Computed values

Calculations on Ti₁₄Ge₃N₁₂ (P6̄m2) with DFT (r2SCAN) yield a G of 152 GPa and a Young's modulus E of 377 GPa. With DFT (r2SCAN), we obtain for Bi3SnTa3WO16 (P-1) a G of 49 GPa and a Young's modulus E of 127 GPa. With DFT (r2SCAN), we obtain for Sr₁₆Bi₇PdPtSc₇O₄₈ (P1̄) a G of 76 GPa and a Young's modulus E of 193 GPa. Calculations on GaAl2Sb3 (Imm2) with r2SCAN+rVV10 yield a G of 33 GPa and a Young's modulus E of 83 GPa. With DFT (r2SCAN), we obtain for CaSi₂S₅ (Cmce) a G of 15 GPa and a Young's modulus E of 39 GPa. With DFT (r2SCAN), we obtain for WO3 (Pmn21) a G of 61 GPa and a Young's modulus E of 159 GPa. Calculations on Ta₂Zn₂N (P3̄m1) with DFT (r2SCAN) yield a G of 85 GPa and a Young's modulus E of 221 GPa. Calculations on AgCu₂O₄ (P2₁/c) with DFT (r2SCAN) yield a G of 38 GPa and a Young's modulus E of 99 GPa. With r2SCAN+rVV10, we obtain for Zr₄VMo₁₂SbO₄₈ (P3) a G of 20 GPa and a Young's modulus E of 50 GPa. With r2SCAN+U, we obtain for MnGeTeO₆ (P312) a G of 66 GPa and a Young's modulus E of 172 GPa. With DFT (r2SCAN), we obtain for Re₂GaAlSi₂ (Pmma) a G of 177 GPa and a Young's modulus E of 419 GPa. With r2SCAN+U+rVV10, we obtain for Cu₃O₂(O₂) (P1̄) a G of 46 GPa and a Young's modulus E of 123 GPa. With DFT (r2SCAN), we obtain for SrLaCuS₃ (Pnma) a G of 37 GPa and a Young's modulus E of 94 GPa. Calculations on BaCeO₂(O₂) (P4₂/mmc) with DFT (r2SCAN) yield a G of 60 GPa and a Young's modulus E of 154 GPa. Calculations on PdZr₈P₄Se₈ (R3m) with DFT (r2SCAN) yield a G of 41 GPa and a Young's modulus E of 102 GPa. Calculations on WS₄ (C2/c) with r2SCAN+rVV10 yield a G of 10 GPa and a Young's modulus E of 25 GPa.